## BeMo on amorphous ZrO2
r²SCAN with HSE06 band edges results
remark: a learned potential made the glass; doubtful
EF − Ev at the interface: 4.02 eV